AlVBO<sub>5</sub> (Pnnm, No. 58) was studied in r²SCAN+U, where its density equals 3.53 g/cm³ and its E<sub>hull</sub> (compound itself excluded from the hull) equals 74 meV atom⁻¹.
Within r2SCAN, SrBiNbO<sub>5</sub> (P2<sub>1</sub>/c, No. 14) is found to have a density of 5.64 g/cm³, an E<sub>hull</sub> (compound itself excluded from the hull) of 49 meV atom⁻¹ and a cohesive energy of the solid of 5.64 eV per atom.
Within LAK, SrMgZnP2 (P3m1) is found to have a density of 3.58 g/cm³ and an E<sub>hull</sub> (compound itself excluded from the hull) of -3 meV atom⁻¹.
TiCrB<sub>4</sub> (Immm, No. 71) was studied in r2SCAN, where its density equals 4.85 g/cm³, its E<sub>hull</sub> (compound itself excluded from the hull) equals 23 meV atom⁻¹, its cohesive energy of the solid equals 6.18 eV per atom and its Fermi-level density of states equals 0.19 per eV per atom.
Within r2SCAN, FeAlGe<sub>2</sub> (P-3m1, No. 164) is found to have a density of 5.27 g/cm³, an E<sub>hull</sub> (compound itself excluded from the hull) of 99 meV atom⁻¹, a cohesive energy of the solid of 4.03 eV per atom and a Fermi-level density of states of 0.24 per eV per atom.
CuGa<sub>3</sub>O<sub>6</sub> (P2<sub>1</sub>/c, No. 14) was studied in r2SCAN, where its density equals 6.38 g/cm³, its E<sub>hull</sub> (compound itself excluded from the hull) equals 39 meV atom⁻¹ and its cohesive energy of the solid equals 4.63 eV per atom.
Mn<sub>3</sub>NiSi<sub>4</sub> (P2<sub>1</sub>, No. 4) was studied in r2SCAN, where its density equals 6.05 g/cm³, its cohesive energy of the solid equals 4.47 eV per atom and its Fermi-level density of states equals 0.41 per eV per atom.
Within r²SCAN+U+rVV10, LiV2OF7 (P-4c2) is found to have a density of 3.26 g/cm³ and an E<sub>hull</sub> (compound itself excluded from the hull) of 89 meV atom⁻¹.